Calculated properties

Calculations on TlSe-type thallium indium sulfide with r2SCAN yield a Debye-averaged speed of sound of 1.57 km/s, a max. P-wave velocity V$_{P}$ over all directions of 4.05 km/s, a minimum sound velocity over all directions of 1.18 km/s, an acoustic impedance Z (polycrystal) of 16.6 MRayl and an amorphous limit of the lattice thermal conductivity at 300 K from the Cahill model of 0.35 W/m·K.